When Na6(XeO6)(O2) (space group R-3) is calculated with HSE06, the calculated band gap is 0.91 eV.

When InGaTe2 (space group I4/mcm) is calculated with HSEsol, the calculated band gap is 0.00 eV.

We ran HSE06+D3 on BaHgCdSb2 (space group Pnma) and found that its calculated band gap is 0.33 eV.

When triclinic Cs2TlInSb2 (cesium thallium indium antimonide) (space group P-1) is calculated with HSE06, the calculated band gap is 1.03 eV.

When Dy2Pt2In (space group P4/mbm) is calculated with r2SCAN (remark: 4f levels left out), the calculated band gap is 0.00 eV.

When ZnBe2S3 (space group I-4m2) is calculated with HSE06, the calculated band gap is 4.03 eV.

We ran HSE06 on trigonal Ba16Ga8TaNb7O48 (space group P3m1) and found that its calculated band gap is 4.69 eV.

When SrB2O3F2 (space group P31m) is calculated with HSE06, the calculated band gap is 9.16 eV.

We ran r2SCAN+rVV10 on rhombohedral MgIn3AsSe4 (space group R3m) and found that its calculated band gap is 1.65 eV.

We ran PBEsol on AgNb3Ru3Te8 (space group R3) and found that its calculated band gap is 0.00 eV.

We ran HSE06 on tetragonal LaYTi2O5S2 (space group P4/nmm) and found that its calculated band gap is 1.88 eV.

When hexagonal ordered K0.5Li0.5O (space group P6_3/mmc) is calculated with DD-r2SCANH, the calculated band gap is 5.84 eV.